Calculated properties

At the HISS + one-dimensional multiphonon theory with HSE06 coupling level, the Al_Ga–O_i center in InGaZnO4 (indium gallium zinc oxide) (P2/m) (no cation disorder, net spin moment per supercell 1 μB in charge state +1 and 0 μB in charge state 0) (remark: other routes probably dominate; such values missed their lab check badly, and real capture can be far faster) shows a direct multiphonon capture cross-section at 300 K (electron capture at charge +1) of 1.9e-23 cm².
At the HSE06 level, Te on P's site next to a vacancy of Ga in zinc-blende GaP (F-43m) (charge +1, spin 3/2, about C3v symmetry, nucleus: Te with 3 Ga at 2.68 Å, part of the defect, 3.52 Å from the atom with the most spin) (remark: the ground state is unsure; the isotropic part lacks core polarization; in a test radical the isotropic part was over 25% off the all-electron value) shows a principal ¹²⁵Te hyperfine value (smallest in size) of -578 MHz, a principal ¹²⁵Te hyperfine value (middle in size) of -578 MHz and a principal ¹²⁵Te hyperfine value (largest in size) of -730 MHz.
According to HSE06, the S_i defect in rutile germanium(IV) oxide (in the lowest-energy configuration along its migration path) (remark: a rival form or path lies close; not checked against measurements) has a lowest principal value of the elastic dipole (positive if it expands the crystal) (charge 0) of 18.1 eV, a middle principal value of the elastic dipole (positive if it expands the crystal) (charge 0) of 27.5 eV and a highest principal value of the elastic dipole (positive if it expands the crystal) (charge 0) of 54.3 eV.
According to ωB97M-V/SMD//B3LYP-D4, the second activated complex formed as H3PO4 splits the aluminum–nitrogen bond of Al(NH2)2(NH3)-NHAl(NH2)2(NH3) (a cluster mimicking AlN) in aqueous solution (3 further explicit waters, etchant at 1 mol/L, a path on which the metal first binds the new group; at this point: Al-N breaks) has a Al-N Wiberg bond order (bond to the leaving group) of 0.07, an intrinsic atomic orbital charge on the central Al of 1.44 e and an intrinsic atomic orbital charge on the leaving N of -1.07 e.
According to B2GP-PLYP-D3(BJ)//ωB97X-D3(BJ), the gas-phase dissociation Co(tBu-dad)2 → Co(tBu-dad) + tBu-dad (tBu-dad: 1,4-di-tert-butyl-1,4-diazabutadiene) (remark: not checked against measurements; a ground state's spin is unsure) has a bond dissociation energy at 0 K of 3.02 eV.
According to HSE06 on r2SCAN+rVV10 geometries, 1L In2S2Se (α-In2Se3 prototype, bottom→top S-In-Se-In-S) (coherent switching, fixed cell) (remark: not checked against measurements; not at this method's own saddle) has a switching barrier of 27.54 meV per 5-atom cell.
At the RPBE//rev-vdW-DF2 level, CHC(C)CC on the Al/Ru-terminated (110) surface of RuAl (remark: the same calculation in rev-vdW-DF2 missed its lab check) shows a formation energy (against CH4(g) and H2(g)) of 9.16 eV.
At the HSE06 level, Ca on Y's site next to Zr on Y's site in cubic Y2O3 (Ia-3) (charge +1, spin 1/2, on the Y site with 6 O at a mean 2.28 Å and the Y site with 6 O at a mean 2.28 Å, about C1 symmetry, nucleus: O with 4 Y at 2.26 to 2.35 Å, 2.83 Å from the atom with the most spin) shows a principal ¹⁷O hyperfine value (smallest in size) of 3.20 MHz, a principal ¹⁷O hyperfine value (middle in size) of 3.29 MHz, a principal ¹⁷O hyperfine value (largest in size) of -31.9 MHz and a core-polarization part of the isotropic ¹⁷O hyperfine coupling of 9.95 MHz.